We ran HSE06 on orthorhombic VSnS3Se (Ima2, orthorhombic) and found that its calculated energy band gap is 0.00 eV.
We ran r²SCAN on rhombohedral Al4ZrTi2O12 (R-3, rhombohedral) (+3% uniaxial deformation along [11-20]) and found that its total energy per atom referenced to zero strain is 8.324 meV per atom and its stress along the uniaxial loading direction (positive for tension) is 9.311 GPa.